DFT results

am-InGaZnO4, In atom (bonded to 5 O; 3.82 Å from the defect) at interstitial H (charge +1; as a hydroxyl; nearest metals In at 2.5 Å, In at 2.7 Å, In at 2.7 Å, Ga at 2.7 Å and Ga at 2.8 Å) | HSE06 on r²SCAN geometries (remark: such values missed their lab check, which had only other elements; a learned potential made the glass) | quadrupole coupling constant C_Q of ¹¹⁵In: 259 MHz